Calculated properties

| Formula | Symmetry | Case | Functional | Remark | Result |
|---|---|---|---|---|---|
| H-passivated Ge(111) slab, one H per top Ge atom, with 3.2 HCl per square nanometre adsorbed on it | - | removal of one surface atom as GeCl2(g), surface unit cell of 1.25 nm² | HSE06//r2SCAN+rVV10 | not checked against measurements; a rebuilt layer, which a real surface needn't reach; an upper bound | removal energy (at the easiest site found, with any ligands taken from the surface) 2.90 eV |
| Mo(110)–monoclinic HfO<sub>2</sub>(010)–Mo(110) junction with O added at an areal density of 5.6 nm⁻² | - | O atom (bonded to 3 Hf at 2.07 to 2.13 Å; 2.3 Å from the defect's centre; 3.7 Å into the monoclinic HfO2(010) from the electrode's outer plane) at an O vacancy (1.7 Å into the monoclinic HfO2(010) from the electrode's outer plane) in a stack | LAK ΔSCF on r2SCAN geometries | atoms' shifts narrowly missed their lab check; one small model of the interface; the shift's zero is unsure by a few tenths of an eV | core-level O 1s binding-energy shift (relative to the mean line 3 to 5.5 Å from the metal in the monoclinic HfO2(010) without the defect) -0.14 eV |
| zircon (ZrSiO<sub>4</sub>) | - | Zr-site vacancy, overall spin moment 2 μB when the defect charge is +2, 1 μB when it is +1 | r2SCAN | the spin is unsure; from an extrapolated curve; such barriers missed their lab check, and real ones can be far lower | classical capture barrier from the configuration-coordinate curves (hole capture at charge +1) 0.13 eV; Marcus capture barrier (hole capture at charge +1) 0.13 eV |
| a-In–Ga–Zn–O with cation ratio In:Ga:Zn = 2:1:3 | - | O atom (bonded to 1 In, 1 Ga and 2 Zn; 3.19 Å from the defect) at an O vacancy holding one H (charge +1; as H on metal; the missing O was bonded to 3 In and 1 Zn; nearest metals In at 2.0 Å, Zn at 2.3 Å, In at 2.4 Å, In at 2.5 Å and Zn at 2.8 Å) | HSE06 on r2SCAN geometries | such values missed their lab check; a learned potential made the glass; the sign means little, as η is near 1 | quadrupole coupling C_Q of ¹⁷O 3.13 MHz |
| the reaction CH2CH* → C2H2* + H* on Al-terminated Ni2Al3(10-11) | - | - | rev-vdW-DF2 | this method missed its lab check | activation barrier from the adsorbed reactant 0.64 eV |
| Al(CH3CH(CH2)CH3)(acac) adsorbed on Al/Cu-terminated θ-CuAl2(101) | - | acac: acetylacetonate | rev-vdW-DF2 | this method missed its lab check | formation energy (against Al(s), CH4(g), H2O(g) and H2(g)) 4.58 eV |
| GaN (gallium nitride) | - | Mg at the Ga position neighboring a F interstitial, charge -1, spin 1/2, about Cs symmetry, nucleus: N with 3 Ga at 1.89 to 1.95 Å, with the most spin | HSE06 | - | isotropic ¹⁴N hyperfine coupling a 32.3 MHz; axial ¹⁴N hyperfine coupling b (A∥ = a + 2b) 38.7 MHz; quadrupole coupling eQVzz/h of ¹⁴N 4.03 MHz; field-gradient asymmetry η 0.02; net spin on the atom (in its Voronoi cell) 0.802 electrons; net s spin on the atom (in its PAW sphere) 0.022 electrons |
| alpha-cristobalite SiO<sub>2</sub> (101) surface carrying 4.9 × 10¹⁴ single silanols/cm² | - | band of the umbrella of CH3 bonded to Si (3 modes per cell) at the reacting site after the step Hf-O-H* + SiMe3(NMe2) → Hf-O-SiMe3* + HNMe2 (earlier: HfCl4 binds at O-H and loses Cl as HCl, then H2O replaces the grafted group's Cl with OH, releasing HCl (three times)), 1.6 nm² supercell | r2SCAN+rVV10 | such values missed their lab check in r2SCAN+rVV10; the product may have lower forms | harmonic wavenumber (intensity-weighted mean) 1264 cm-1; harmonic wavenumber with D in place of H 1006 cm-1 |
| reaction HfCp2Cl* → HfCp2* + Cl* on Hf/N-terminated HfN(100) | - | - | optB88-vdW//rev-vdW-DF2 | the same calculation in rev-vdW-DF2 missed its lab check | activation barrier from the adsorbed reactant 0.49 eV |
| adsorbate-free Mo(110) | - | band of the up-and-down vibration of H bonded to three Mo (mixed with the in-plane vibration of H bonded to three Mo; one mode per cell) at the reacting site before the step Me* + H* → CH4 (earlier: CH4 dissociates at a bond to H), 1.1 nm² supercell | r2SCAN+rVV10 | such values missed their lab check in r2SCAN+rVV10 | harmonic wavenumber 1146 cm-1; harmonic wavenumber with D in place of H 811 cm-1 |
| Cu substituting for Al at the Σ11 (113)[1-10] symmetric tilt grain boundary in L12 Al3Sc | - | 1.81 solute atoms per nm² | r2SCAN + Landauer transport | this method missed its lab check on pure metals' clean boundaries; the solute hardly binds there; the solute's site lies off the boundary plane; may not be converged | specific resistance added to the clean boundary's 0.15 fΩ m²; specific resistance 1.89 fΩ m²; mean electron reflection probability 51.9 %; Landauer conductance per area 0.2751 ×10¹⁵ S/m² |
| transition state of nitrogen in-diffusion at the Al–Ir-terminated IrAl(110) surface | - | adsorbed nitrogen at 5.9 atoms per nm² (3 per cell), only the most loosely bound atom going subsurface, between its most favorable sites on the surface and at most 2.15 Å below it | rev-vdW-DF2 | the layer reconstructs the surface, and other reconstructions may be lower; the saddle leads to a state with another adatom moved | height of N above the clean surface's top atoms -0.35 Å; distance from N to the nearest Al 1.88 Å; distance from N to the nearest Ir 1.88 Å; distance from N to the nearest other N of the layer 2.43 Å; Bader charge of N -1.09 e |
| reaction Co(iPr-dad)2* → Co(CH3CH(CH3)NCHCNCH(CH3)CH3)(iPr-dad)* + H* on Si-terminated CoSi2(111) precovered with 0.7 iPr-dad per nm² | - | 1.49 nm² cell, iPr-dad: 1,4-diisopropyl-1,4-diazabutadiene | harmonic transition-state theory on RPBE//rev-vdW-DF2 | any barrier to entering the layer is left out; may be too fast, as any rise to the separated fragments isn't counted | log10 of the reaction probability per collision from the gas (300 °C, if the layer doesn't block it) -29.6 |
| the reaction Ni(tmeda)Cl2* + AlI2* → Ni(tmeda)Cl* + AlClI2* on Al-terminated NiAl(100) | - | tmeda: tetramethylethylenediamine | harmonic transition-state theory on r2SCAN+rVV10//rev-vdW-DF2 | the same calculation in rev-vdW-DF2 missed its lab check on barriers; the barrier may be far too high, as the path may not begin at the reactant's lowest pose; only an estimate, as no saddle converged; further bonds break past the saddle | log10 of the backward rate constant in s⁻¹ (300 °C, per site at unit coverages) 1.0 |
| silicon nitride Si-N scission by HF<sub>2</sub>⁻ with NH<sub>4</sub>⁺ (aqueous, cluster model Si(NHSiH<sub>3</sub>)(NH<sub>2</sub>)<sub>2</sub>-NHSiH<sub>3</sub>) | - | 3 extra explicit H2O, [preassociated etchant] = 1 M, associative mechanism | r2SCAN-D4/SMD//B3LYP-D4 | this method missed its lab check | Gibbs energy of the third intermediate relative to the separated reactants (adduct, 25 °C) -54.8 kJ/mol; Gibbs energy of the fourth intermediate relative to the separated reactants (adduct, 25 °C) -25.9 kJ/mol; Gibbs energy of the fifth transition state relative to the separated reactants (H transfer, 25 °C) -21.8 kJ/mol; Gibbs energy of the fifth intermediate relative to the separated reactants (adduct, 25 °C) -16.1 kJ/mol; Gibbs energy of the sixth transition state relative to the separated reactants (Si-N breaks, 25 °C) -7.5 kJ/mol; Gibbs energy of the product complex relative to the separated reactants (25 °C) -57.5 kJ/mol |
| TiSi<sub>2</sub> (titanium silicide) | #63 | Ca diffusing by the vacancy mechanism, on the Si site, paired with a V_Si, axes a < c < b | RPBE on r2SCAN geometries | not checked against measurements | solute-vacancy binding energy (positive if they attract) 1.36 eV |
| H/In<sub>0.5</sub>Ga<sub>0.5</sub>P(001)-2×2 | - | band of the rock of CH3 bonded to Zn (2 modes per cell) at the reacting site after the step Zn(CH3)2(g) + H* → ZnCH3* + CH4(g) (at a surface P atom; with one H on each dimer), 1.3 nm² supercell | r2SCAN+rVV10 | the product may have lower forms | harmonic wavenumber of the band's lowest mode 682 cm-1; harmonic wavenumber of the band's highest mode 690 cm-1 |
| the reaction H2O* → OH* + H* on Ru(0001) precovered with 2.9 PF3 per nm² | - | 1.02 nm² cell | optB88-vdW//rev-vdW-DF2 | the same calculation in rev-vdW-DF2 missed its lab check on clean surfaces' barriers; any barrier to entering the layer is left out | energy of the transition state relative to the gas-phase reactant 0.21 eV |
| monoclinic HfO2 | P21/c | Nb on Hf's site next to interstitial F, charge +1, spin 1/2, about C1 symmetry, nucleus: O with 3 Hf at 2.06 to 2.15 Å and 1 O at 2.23 Å, 2.23 Å from the atom with the most spin | r2SCAN on HSE06 geometries | in a test radical the isotropic part was over 25% off the all-electron value | isotropic ¹⁷O hyperfine coupling a -57.8 MHz; axial ¹⁷O hyperfine coupling b (A∥ = a + 2b) -34.5 MHz |
| gaseous Ta(CH2Ph)Cl4 | - | name: (benzyl)tetrachlorotantalum | G0W0@ωB97X-D3(BJ)//ωB97X-D3(BJ) | not checked against measurements | binding energy of occupied level 19 (counted from the highest, with levels of like energy grouped) 15.0 eV; binding energy of occupied level 20 (counted from the highest, with levels of like energy grouped) 16.1 eV; binding energy of occupied level 21 (counted from the highest, with levels of like energy grouped) 17.5 eV; binding energy of occupied level 22 (counted from the highest, with levels of like energy grouped) 19.5 eV; binding energy of occupied level 23 (counted from the highest, with levels of like energy grouped) 20.2 eV; binding energy of occupied level 24 (counted from the highest, with levels of like energy grouped) 22.0 eV |
| shorted capacitor of tetragonal (P4mm) BaTiO3 (001) between Ru(0001) electrodes | - | 11 cation planes thick, ending in BaO, hcp Ru strained to fit the film, single domain | PBEsol on r2SCAN+rVV10 geometries | the same calculation in HSE06 missed its lab check; an interface reacted | electron barrier (interface that the polarization points away from) 0.44 eV; electron barrier (interface that the polarization points toward) 0.58 eV; hole barrier (interface that the polarization points away from) 1.39 eV; hole barrier (interface that the polarization points toward) 1.24 eV |
| MoSi<sub>2</sub> (molybdenum silicide) | #139 | V_Si–O complex | PBEsol on rescaled r2SCAN geometries | not checked against measurements | log10 of the vacancies per host atom needed to trap half of the O (100 °C) -27.9; log10 of the vacancies per host atom needed to trap half of the O (400 °C) -15.8; log10 of the vacancies per host atom needed to trap half of the O (800 °C) -10.2 |
| a-In–Ga–Zn–O with cation ratio In:Ga:Zn = 10:1:1 | - | O atom (bonded to 3 In at 2.03 to 2.12 Å), no defects, quench #5 | HSE06 on r2SCAN geometries | such values missed their lab check; a learned potential made the glass | quadrupole coupling C_Q of ¹⁷O 4.90 MHz |
| CdSe | P63mc | Br on Se's site at the I2 stacking fault on (0001), charge +1, relative to its site in the bulk on the polar fault's lower-energy side | HSE06 on r2SCAN geometries (VASP) | not checked against measurements; uncertain by about 0.01 eV from the potential step across the fault | site energy (0.4 Å from the fault's middle towards the anion face, in cubic stacking) 0.021 eV; site energy (3.1 Å from the fault's middle towards the cation face, in cubic stacking) 0.049 eV; site energy (4.0 Å from the fault's middle towards the anion face, in hexagonal stacking) -0.003 eV |